Computed values

crystal	symmetry	system	theory	remark	ΔV/V [%]
CsPbO₆I	P312	pressure: 20 GPa	DFT-r2SCAN	-	-26.98
γ-indium monoselenide	R3m	pressure: 1.5 GPa	r²SCAN+D3(BJ)	-	-4.772
Al₃AsSb₂	P3m1	pressure: 0.5 GPa	DFT-r2SCAN	-	-0.806
Mn₄Fe₂GeSi	P-4m2	pressure: 16 GPa	DFT-r2SCAN	doubtful	-9.618
AuAg₄	I4/m	pressure: 5 GPa	DFT-r2SCAN	-	-3.900
anatase hafnium oxide	-	pressure: 3 GPa	DFT-r2SCAN	-	-1.460
MgHg₄STe₄	I-4m2	pressure: 1.5 GPa	DFT-r2SCAN	-	-3.233
Nb₂CuCS₂	P3m1	pressure: 5 GPa	DFT-r2SCAN	-	-2.826